We ran ωB97M-V//r2SCAN+rVV10 on the reaction O-Co(iPr-amd)* + H2 → O-CoH* + HiPr-amd (co-reactant's ligand exchange; following O-H* + Co(iPr-amd)2 → O-Co(iPr-amd)* + HiPr-amd; the grafted Co is bonded to one O and one OH of the surface; iPr-amd = N,N'-diisopropylacetamidinato) on hydroxylated α-cristobalite SiO2(101) with 4.9 single silanols per nm² (slab model with a 1.63 nm² lateral cell) (remark: r2SCAN+rVV10 missed its lab check on barriers; the reference surface isn't in its lowest form; the reference surface relaxed to a lower form) and found that its activation barrier (from the adsorbed state) is 0.70 eV, its transition-state energy (relative to the separated reactants) is 0.62 eV, its reverse barrier (from the adsorbed products) is 0.80 eV and its overall barrier (largest rise from any state to a later one, desorption included) is 1.81 eV.